Computed values

With RPBE//rev-vdW-DF2, we obtain for the reaction SiCH3* → CH3* + Si* on Mo(110) precovered with 12.5 C per nm² (1.12 nm² cell) (remark: the layer has a lower arrangement that the search missed; the barrier may be too high, as the path starts above the reactants' lowest state; the surface itself rearranges; counts from the reactant's rearranged layer; the top may be too high, as its layer is in a higher form than the reactant's; may include a further rebuilding of the surface; the barrier may be too low, as DFT didn't follow the whole path) a transition-state destabilization relative to the clean surface, both energies referenced to the gas (positive = less stable) of 0.56 eV. With RPBE//rev-vdW-DF2, we obtain for the decomposition of SiH3Cl* to SiH3* + Cl* over silicon-terminated C54 TiSi2(111) with additional preadsorbed silicon (8.8 atoms/nm²) (surface cell area 1.36 nm²) (remark: the clean surface's value is doubtful) a transition-state destabilization relative to the clean surface, both energies referenced to the gas (positive = less stable) of 0.36 eV. Calculations on the reaction Ru(C2H5)Cp(CO)2* + O* → Ru(C2H4)Cp(CO)2* + OH* on Ru(0001) precovered with 7.5 O per nm² (surface cell area 1.59 nm²) with rev-vdW-DF2 (remark: this method missed its lab check on clean surfaces' barriers; the clean surface's cell may differ in width) yield a transition-state destabilization relative to the clean surface, both energies referenced to the gas (positive = less stable) of 1.69 eV. With optB88-vdW//rev-vdW-DF2, we obtain for NH2* → NH* + H* on Si-terminated tetragonal MoSi2(112) with 16.9 preadsorbed Si atoms/nm² (surface cell area 1.24 nm²) (remark: the same calculation in rev-vdW-DF2 missed its lab check on clean surfaces' barriers; the layer has a lower arrangement that the search missed; the surface itself rearranges; the layer rearranges into a lower form than its reference) a transition-state destabilization relative to the clean surface, both energies referenced to the gas (positive = less stable) of -0.53 eV.